r²SCAN+rVV10 predicts that monoclinic Cu2BeSiTe4 (Pc) has a magnetic moment of 0.0 μB per atom.
r²SCAN gives tetragonal TiAu3 (I4/mmm) a magnetic moment of 0.0 μB per atom.
r²SCAN gives hexagonal BaAlSi (P-6m2) a magnetic moment of 0.0 μB per atom.
r²SCAN+rVV10 predicts that 1T-silicon ditelluride (P-3m1) has a magnetic moment of 0.0 μB per atom.
r²SCAN predicts that dolomite-type SrSn(BO3)2 has a magnetic moment of 0.0 μB per atom.
r²SCAN predicts that monoclinic Zr28Ti8CoIn8Pb8C20Bi3 (Cm) (remark: the magnetic order is undecided) has a magnetic moment of 0.0 μB per atom.
r²SCAN predicts that hexagonal Sc2TiCO2 (P63/mmc) has a magnetic moment of 0.0 μB per atom.
r²SCAN predicts that monoclinic CrZr2VN4 (Cm) has a magnetic moment of 0.3 μB per atom.
r²SCAN predicts that cubic Rh2NbAl (Fm-3m) has a magnetic moment of 0.3 μB per atom.
r²SCAN predicts that trigonal BaHf6Ta2Sb4S24 (P-31m) has a magnetic moment of 0.0 μB per atom.
r²SCAN predicts that orthorhombic MgGa2SiN4 (Pmn21) has a magnetic moment of 0.0 μB per atom.
r²SCAN gives rhombohedral Zr3Cu2P4 (R-3m) a magnetic moment of 0.0 μB per atom.
r²SCANh gives RaBe2As2 (I4/mmm) a magnetic moment of 0.0 μB per atom.
PBE0 predicts that orthorhombic Sr2Sc2O5 (Cmcm) has a magnetic moment of 0.0 μB per atom.
r²SCAN gives orthorhombic NaCaSbO4 (Pbcn) a magnetic moment of 0.0 μB per atom.
r²SCAN predicts that orthorhombic Ni3Pd13 (Amm2) has a magnetic moment of 0.5 μB per atom.
r²SCAN+rVV10 predicts that rhombohedral GePH4Cl3 (R3m) has a magnetic moment of 0.0 μB per atom.
r²SCAN gives orthorhombic CuVMo3S8 (Pnnm) a magnetic moment of 0.0 μB per atom.
r²SCAN gives Au4Hg2Cd3 (I4/mmm) a magnetic moment of 0.0 μB per atom.
r²SCAN+U gives orthorhombic MnPt2O6 (Pnnm) a magnetic moment of 0.3 μB per atom.
r²SCAN+rVV10 predicts that orthorhombic thallium tetrathiophosphate (Pnma) has a magnetic moment of 0.0 μB per atom.
r²SCAN gives Y3Os4Ga8 (Pm-3m) a magnetic moment of 0.0 μB per atom.
PBE0 gives Tl2OsO6 (P42/mnm) a magnetic moment of 0.0 μB per atom.
r²SCAN+rVV10 gives KNa2BiTe3 (P213) a magnetic moment of 0.0 μB per atom.
r²SCAN gives Sc2BO (Cmcm) a magnetic moment of 0.0 μB per atom.
r²SCAN predicts that Cs2NaYBr6 (P21/c) has a magnetic moment of 0.0 μB per atom.
r²SCAN gives rhombohedral Hf4C3N (R-3m) a magnetic moment of 0.0 μB per atom.
r²SCAN+rVV10 gives orthorhombic Cs2Cu2SnS4 (Fddd) a magnetic moment of 0.0 μB per atom.
r²SCAN+rVV10 predicts that hexagonal BaHgSe (P63/mmc) has a magnetic moment of 0.0 μB per atom.
r²SCAN gives hexagonal ErPdSb (P63mc) (remark: 4f moments left out) a magnetic moment of 0.0 μB per atom.
r²SCAN+rVV10 predicts that α-SrSiO3 (C2/c) has a magnetic moment of 0.0 μB per atom.
r²SCAN gives tetragonal Sr4YBiSe4 (I4/m) a magnetic moment of 0.0 μB per atom.